Simulation summary

We ran GGA-PBE on AuAgHg6 (space group R-3m) and found that its formation energy from the elements is 0.09 eV atom⁻¹.

We ran PBE+D3 on Cd2AsBr (space group R3m) and found that its formation energy from the elements is -0.40 eV atom⁻¹.

When ordered Cd0.75Zn0.25O (space group P-6m2) is calculated with MACE-MPA-0 (machine-learned potential), the formation energy from the elements is -1.18 eV atom⁻¹.

When Sr2HfTiO6 (space group Pmm2) is calculated with GGA-PBEsol, the formation energy from the elements is -3.35 eV atom⁻¹.

When half-Heusler HfNiSn (space group F-43m) is calculated with GGA-PBEsol, the formation energy from the elements is -0.70 eV atom⁻¹.

When AlBNSb (space group Cm) is calculated with r²SCAN (remark: doubtful: it includes the strain energy of another functional's geometry), the formation energy from the elements is -0.19 eV atom⁻¹.

When Nb3TaC3Si (space group P3m1) is calculated with GGA-PBE, the formation energy from the elements is -0.62 eV atom⁻¹.

When PdSb (space group F-43m) is calculated with PET-OMat-S (machine-learned potential), the formation energy from the elements is -0.06 eV atom⁻¹.

We ran GGA-PBE on Si3GeSn2 (space group Imm2) and found that its formation energy from the elements is 0.13 eV atom⁻¹.

When PbGeSi2O8 (space group C2/m) is calculated with LDA (remark: doubtful: it includes the strain energy of another functional's geometry), the formation energy from the elements is -2.20 eV atom⁻¹.

We ran r²SCAN on Ga3N2P (space group P3m1) (remark: doubtful: it includes the strain energy of another functional's geometry) and found that its formation energy from the elements is -0.37 eV atom⁻¹.

We ran GGA-PBE on KLaRuO4 (space group I4mm) and found that its formation energy from the elements is -1.90 eV atom⁻¹.

We ran GGA-PBEsol on Ni3Ti-type HfPt3 and found that its formation energy from the elements is -1.10 eV atom⁻¹. As measured, it has a formation enthalpy of -513 kJ/mol (298 K).

When CsVBr3 (space group P6_3/mmc) (spins ferromagnetic) is calculated with GGA-PBEsol, the formation energy from the elements is -1.38 eV atom⁻¹.

We ran LDA on PdC6 (space group P6/mmm) and found that its formation energy from the elements is 0.35 eV atom⁻¹.

We ran GGA-PBEsol on Hf2MoSi6 (space group I4/mmm) and found that its formation energy from the elements is -0.49 eV atom⁻¹.

When LiRhPtBi (space group F-43m) is calculated with GGA-PBE (remark: doubtful: it includes the strain energy of another functional's geometry), the formation energy from the elements is -0.18 eV atom⁻¹.

We ran SevenNet-0 (machine-learned potential) on Ga3PSb2 (space group P3m1) and found that its formation energy from the elements is -0.18 eV atom⁻¹.

We ran GGA-PBEsol on ordered Ta0.5Nb0.5O2 (space group Cmmm) and found that its formation energy from the elements is -2.67 eV atom⁻¹.

We ran GGA-PBE on TaSbO5 (space group Cmcm) and found that its formation energy from the elements is -1.89 eV atom⁻¹.

When TiWO5 (space group Pmn2_1) is calculated with LDA (remark: doubtful: it includes the strain energy of another functional's geometry), the formation energy from the elements is -2.79 eV atom⁻¹.

When NaMg4LaBi4 (space group P2/m) is calculated with PET-OMat-S+D3(BJ) (machine-learned potential), the formation energy from the elements is -0.42 eV atom⁻¹.

When NaSbS3 (space group R3c) is calculated with SevenNet-0+D3(BJ) (machine-learned potential), the formation energy from the elements is -0.43 eV atom⁻¹.

When Cu2NiPb (space group Fm-3m) is calculated with SevenNet-l3i5 (machine-learned potential), the formation energy from the elements is 0.27 eV atom⁻¹.

We ran GGA-PBEsol on Sr2SeSO2 (space group Cc) and found that its formation energy from the elements is -1.78 eV atom⁻¹.

When W3ReS5Se3 (space group P3m1) is calculated with r2SCAN+D3(BJ), the formation energy from the elements is -0.70 eV atom⁻¹.

When BaSr2Ru3O9 (space group P4/mmm) is calculated with GGA-PBEsol, the formation energy from the elements is -1.89 eV atom⁻¹.

When Sc6AlN7 (space group Immm) is calculated with SevenNet-0+D3(BJ) (machine-learned potential), the formation energy from the elements is -1.99 eV atom⁻¹.

When ordered Sn0.2Si0.8C (space group P3m1) is calculated with GGA-PBE (remark: doubtful: it includes the strain energy of another functional's geometry), the formation energy from the elements is 0.05 eV atom⁻¹.

We ran GGA-PBEsol on Li3Co2TaO6 (space group C2/m) and found that its formation energy from the elements is -1.86 eV atom⁻¹.

We ran GGA-PBEsol on InTe (space group I4/mcm) and found that its formation energy from the elements is -0.25 eV atom⁻¹. As measured, InTe (I4/mcm) has a formation enthalpy of -17.2 kcal/mol (298 K).

When GaAl3As4 (space group R3m) is calculated with LDA, the formation energy from the elements is -0.43 eV atom⁻¹.